Simulation summary

At the HISS level, N_O in a-InGaZnO₄ (fourfold O site in the pristine host with Ga at 2.02 Å and In at 2.11, 2.16 and 2.29 Å, E_F = E_C, ½N₂ and ½O₂ as references) (remark: a learned potential made the glass; not checked against measurements, and a related check on crystals missed; one site in one model) shows a formation energy (charge -1) of 3.82 eV. According to rev-vdW-DF2, atomic N adsorbed on Si-terminated C49-TiSi2(021) (axes a < c < b) (remark: this method missed its lab check) has a formation energy (against NH3(g) and H2(g)) of -0.51 eV. According to optB88-vdW//rev-vdW-DF2, CH3CH(C)NC(CH3)NCH(CH)CH3 adsorbed on Co(0001) (remark: the same calculation in rev-vdW-DF2 missed its lab check) has a formation energy (against CH4(g), NH3(g) and H2(g)) of 7.49 eV. According to r2SCAN, an interstitial N2 molecule in amorphous In-Zn oxide (In:Zn = 2:1) (mean over sites beside voids, Fermi level at the conduction band minimum, against N2 gas) (remark: a learned potential made the glass; not checked against measurements; without dispersion) has a formation energy (charge 0) of 1.15 eV. According to rev-vdW-DF2, SiH adsorbate on the silicon-terminated (112) face of tetragonal-phase WSi₂ (remark: this method missed its lab check) has a formation energy (against SiH4(g) and H2(g)) of -0.31 eV. According to rev-vdW-DF2, MoCp(CO)(NO) adsorbed on Mo(110) precovered with 11.4 O per nm² (1.75 nm² cell) (remark: this method missed its lab check on clean surfaces; the layer rearranges into a higher form than its reference, and a lower one may exist; the layer has a lower arrangement that the search missed) has a formation energy (against Mo(s), CH4(g), H2O(g), NH3(g) and H2(g)) of 6.52 eV and a change in adsorption energy from the clean surface (positive if weaker) of 1.70 eV. At the HSE06 level, a Si vacancy near the interface of SiO₂ on the (0001) and (000-1) faces of 4H-SiC (3.8 Å into the 4H-SiC from interface 2, the C face, (000-1), of 4H-SiC against SiO2, at a site bonded to 4 C, Fermi level at the VBM of 4H-SiC, against Si) (remark: one site in one model; not checked against measurements) shows a formation energy (charge -1) of 9.45 eV, a formation energy (charge -2) of 11.89 eV, a formation energy (charge -3) of 14.82 eV and a formation energy (charge -4) of 18.28 eV. According to r2SCAN+rVV10//rev-vdW-DF2, Ru(tmm) adsorbed on Ru(10-11) (tmm: trimethylenemethane) (remark: the same calculation in rev-vdW-DF2 missed its lab check) has a formation energy (against Ru(s), CH4(g) and H2(g)) of 3.07 eV.